Computed values

CdTe (cadmium telluride), Ge_Cd, in its lowest form at each charge by DD-r2SCAN (remark: not checked against measurements) => principal value of the isotropic elastic dipole tensor, P, for q = +1 and E_F = E_VBM (positive = expansive) 0.9 eV
ZnTe (zinc telluride), Sb_Zn, in its lowest form at each charge by DD-r2SCAN (remark: not checked against measurements) => principal value of the isotropic elastic dipole tensor, P, for q = +1 and E_F = E_VBM (positive = expansive) 9.2 eV
InP (indium phosphide), Ga_P, in its lowest form at each charge by DD-r2SCAN (remark: the same atoms are lower as another defect; the spin is unsure) => principal value of the isotropic elastic dipole tensor, P, for q = +1 and E_F = E_VBM (positive = expansive) 5.3 eV
Co (cobalt) (space group Fm-3m), Pt_Co by RPBE (remark: this method missed its lab check) => principal value of the isotropic elastic dipole tensor, P (positive = expansive) 6.7 eV
AlAs (aluminum arsenide), Ti_i, in the lowest form on its migration path by r2SCAN (remark: not checked against measurements) => principal value of the isotropic elastic dipole tensor, P, for q = +1 and E_F = E_VBM (positive = expansive) 4.3 eV
GaAs (gallium arsenide), W_Ga, in its lowest form at each charge by r2SCAN => principal value of the isotropic elastic dipole tensor, P, for q = -1 and E_F = E_VBM (positive = expansive) 1.3 eV